Ba7Nb4O21Ti2 in R-3m | r2SCAN with the gap of HSE06, with independent particles | film's extinction coefficient k at 193 nm: 1.33 | film's refractive index n at 193 nm: 2.33
chromium thiobromide (CrSBr) in F-43m | r2SCAN meta-GGA | volume: 22.6 Å³/atom